First-principles data

ZnAl2S4(110) [Fd-3m] on HfO2(110) [Fm-3m] by r2SCAN+rVV10 => work of separation 1.28 J/m², shortest distance across 1.72 Å, interface dipole 2.17 eV
TlInS2(0001) [P6_3/mmc] on BaTiO3(100) [P4mm] by r2SCAN+rVV10 => work of separation 0.289 J/m², shortest distance across 2.91 Å, interface dipole -0.0672 eV
P63/mmc Mg(0001) on P63/mmc Ta4AlC3(0001) by r2SCAN+rVV10 => work of separation 3.23 J/m², shortest distance across 3.04 Å, contact potential -1.06 eV
P63/mmc NbSe2(0001) on R-3c Ga2O3(0001) by r2SCAN+rVV10 (remark: this method failed a lab check: work of separation) => work of separation 0.507 J/m²
MoSe2(0001) [P6_3/mmc] on AlF3(10-11) [R-3c] by r2SCAN+rVV10 => work of separation 0.168 J/m², shortest distance across 3.06 Å, interface dipole -0.264 eV
HfO2(101) [P4_2/nmc] on GdVO4(100) [I4_1/amd] by r2SCAN+rVV10 => work of separation 1.43 J/m², shortest distance across 2.08 Å, interface dipole -0.396 eV
ErSb(100) [Fm-3m] on RbH(100) [Fm-3m], coincidence cell 2 by r2SCAN+rVV10 (remark: this method failed a lab check: work of separation) => work of separation 0.454 J/m²
Ba5Nb4O15(0001) [P-3m1] on ZnO(11-20) [P6_3mc] by r2SCAN+rVV10 => work of separation 0.883 J/m², shortest distance across 2.01 Å, interface dipole -1.90 eV
TiSi2(001) [Fddd] on InSe(0001) [P-6m2] by r2SCAN+rVV10 (remark: this method failed a lab check: work of separation) => work of separation 0.514 J/m²
P-3m1 ZrS2(0001) on P-3m1 SrMg2Bi2(0001) by r2SCAN+rVV10 => work of separation 0.576 J/m², shortest distance across 2.58 Å, interface dipole 1.53 eV
TiAl3(101) [I4/mmm] on NiF2(101) [P4_2/mnm] by r2SCAN+rVV10 (remark: this method failed a lab check: work of separation) => work of separation 1.71 J/m²
I4/m Ti5Se4(110) on Im-3m W(110) by r2SCAN+rVV10 => work of separation 2.32 J/m², shortest distance across 2.52 Å, contact potential -1.44 eV
HgCdTe2(100) [P-4m2] [zincblende (110)] on CuGaS2(110) [I-42d], coincidence cell 2 by r2SCAN+rVV10 => work of separation 0.289 J/m², shortest distance across 2.61 Å, interface dipole -0.467 eV
Sr3P4(100) [Fdd2] on LaLuO3(100) [Pnma] by r2SCAN+rVV10 => work of separation 0.934 J/m², shortest distance across 2.49 Å, interface dipole 1.39 eV
I41/amd Sn(100) on P6/mmm ZrB2(10-11) by r2SCAN+rVV10 => work of separation 1.89 J/m², shortest distance across 2.31 Å, contact potential -0.0421 eV
Mo5Si3(110) [I4/mcm] on BeTe(110) [F-43m] by r2SCAN+rVV10 (remark: this method failed a lab check: work of separation) => work of separation 1.66 J/m²
KMgF3(100) [Pm-3m] on BaO(100) [Fm-3m] by r2SCAN+rVV10 => work of separation 1.88 J/m², shortest distance across 2.06 Å, interface dipole 1.37 eV
Nb5B6(010) [Cmmm] on LuVO4(110) [I4_1/amd] by r2SCAN+rVV10 (remark: this method failed a lab check: work of separation) => work of separation 2.42 J/m²
MoB2(10-11) [R-3m] on Cu(100) [Fm-3m] by r2SCAN+rVV10 => work of separation 4.09 J/m², shortest distance across 2.00 Å, contact potential 0.500 eV
Ru(10-10) [P6_3/mmc] on MgSe(100) [Fm-3m] by r2SCAN+rVV10 (remark: this method failed a lab check: work of separation) => work of separation 1.60 J/m²
In(110) [I4/mmm] on TaTe4(100) [P4/mcc] by r2SCAN+rVV10 => work of separation 0.700 J/m², shortest distance across 2.96 Å, contact potential -0.755 eV
NaF(100) [Fm-3m] on Ge(100) [Fd-3m] by r2SCAN+rVV10 => work of separation 0.244 J/m², shortest distance across 2.01 Å, interface dipole -1.42 eV
CaH2(100) [Pnma] on CdSnP2(110) [I-42d] by r2SCAN+rVV10 => work of separation 1.02 J/m², shortest distance across 1.44 Å, interface dipole -1.15 eV
Mg(0001) [P6_3/mmc] on GdSb(100) [Fm-3m] by r2SCAN+rVV10 => work of separation 0.944 J/m², shortest distance across 2.83 Å, contact potential -0.242 eV
AlInN2(110) [Pmc2_1] [wurtzite (10-10)] on CdS(10-10) [P6_3mc] by r2SCAN+rVV10 => work of separation 0.913 J/m², shortest distance across 2.26 Å, interface dipole -0.967 eV
Pd(111) [Fm-3m] on MoO2(010) [P2_1/c] by r2SCAN+rVV10 => work of separation 1.77 J/m², shortest distance across 1.99 Å, contact potential -0.824 eV
Ca2Si(100) [Pnma] on MgMoN2(0001) [P6_3/mmc] by r2SCAN+rVV10 => work of separation 2.40 J/m², shortest distance across 2.26 Å, interface dipole -0.919 eV
MnO2(110) [P4_2/mnm] on AgGaSe2(101) [I-42d] by r2SCAN+rVV10 => work of separation 1.09 J/m², shortest distance across 1.88 Å, interface dipole 1.27 eV
Ru(0001)/TiO2-terminated SrTiO3(001) stack by r2SCAN+rVV10 (remark: this method failed a lab check: a work of adhesion's change between two substrates) => work of separation 1.93 J/m², work of adhesion (at most twice the metal's surface energy) 1.93 J/m², contact angle 114 degrees
Sn(100) [I4_1/amd] on SrHg(110) [Pm-3m] by r2SCAN+rVV10 => work of separation 1.38 J/m², shortest distance across 2.98 Å, contact potential 1.23 eV
CaH2(001) [Pnma] on SnO2(101) [P4_2/mnm] by r2SCAN+rVV10 => work of separation 1.83 J/m², shortest distance across 1.80 Å, interface dipole -2.71 eV
Cr(100) [Im-3m] on BeO(10-10) [P6_3mc] by r2SCAN+rVV10 (remark: this method failed a lab check: work of separation) => work of separation 1.06 J/m²